crystal; space group; case; functional; remark; result
Na6CrFeSi2C2O14; Pm, no. 6; +2.25% shear deformation between [010] and [100]; MACE-MPA-0 (machine-learned potential); not the ground state; "energy relative to the unstrained cell 0.589 meV/atom; shear stress 0.693 GPa"
Bi2TeO6; Aea2, no. 41; under biaxial strain of -0.75% in the (001) plane; GGA-PBEsol; -; "energy relative to the unstrained cell 1.264 meV/atom; mean in-plane stress, positive in tension -1.648 GPa"
intermetallic FePt3; I4/mmm, no. 139; under biaxial strain of -0.75% in the (001) plane; PET-OMat-S (machine-learned potential); -; "energy relative to the unstrained cell 1.220 meV/atom; mean in-plane stress, positive in tension -1.745 GPa"
Nb3VO10; P1; +1.6% biaxial strain in the (001) plane; GGA-PBEsol; -; "energy relative to the unstrained cell 3.401 meV/atom; mean in-plane stress, positive in tension 3.098 GPa"
Zn4Cd6SeSTe8; P1, no. 1; under biaxial strain of -1% in the (001) plane; Stillinger-Weber (force field); -; "energy relative to the unstrained cell 1.549 meV/atom; mean in-plane stress, positive in tension -0.834 GPa"
intermetallic MnFeNi4Ga2; P4/mmm, no. 123; uniaxial strain ∥ [001]: +2%; SevenNet-0 (machine-learned potential); -; "energy relative to the unstrained cell 0.585 meV/atom; uniaxial stress, positive in tension 0.834 GPa"
RbIrSbO6; P312; +1.8% shear strain between [11-20] and [0001]; SevenNet-0 (machine-learned potential); -; "energy relative to the unstrained cell 0.228 meV/atom; shear stress 0.231 GPa"
La2SiO5; C2/c; -3% biaxial strain in the (001) plane; r2SCAN+SOC; -; "energy relative to the unstrained cell 10.47 meV/atom; mean in-plane stress, positive in tension -3.241 GPa"
HgAl2Po4; I-4, no. 82; under biaxial strain of +3% in the (001) plane; GAM; -; "energy relative to the unstrained cell 4.840 meV/atom; mean in-plane stress, positive in tension 0.663 GPa"
wurtzite-derived Mg2PN3; -; uniaxial strain ∥ [010]: -2.4%; GGA-PBEsol; -; "energy relative to the unstrained cell 4.031 meV/atom; uniaxial stress, positive in tension -4.836 GPa"
VGaF3 (vanadium gallium fluoride); Pm-3m, no. 221; biaxially strained by +2% in the (001) plane, cell otherwise fixed; SevenNet-0 (machine-learned potential); -; "energy relative to the unstrained cell 5.979 meV/atom; mean in-plane stress, positive in tension 3.086 GPa"
Ba3SSe2; P-3m1, no. 164; under biaxial strain of +2% in the (11-20) plane; r²SCAN; -; "energy relative to the unstrained cell 6.270 meV/atom; mean in-plane stress, positive in tension 1.462 GPa"